Pt8SnGe (C2/m) | HSE03 | near-Fermi-level density of states (DOS, window half-width ≈ 0.2 eV) 0.393 states/eV per atom
tetragonal Au2 Cd1 S4 Si1 (No. 121) | DFT-LDA | formation enthalpy -0.36 eV/atom
orthorhombic Al5 Ir1 (No. 47), +2.4% (010) biaxial strain | HSE | atomic volume 15.5 Å3/atom
trigonal Ba1 O8 P2 Ti1 (No. 164) | DFT-LDA (remark: doubtful) | hole effective mass (harmonic mean over directions) 2.857 m0